First-principles data

r²SCAN gives Ba2Ca3Ag2 in C2/m an atomic volume of 38.8 Å^3/atom. PBEsol predicts that cubic Zr4As3N in Pm-3m has an atomic volume of 18.0 Å^3/atom.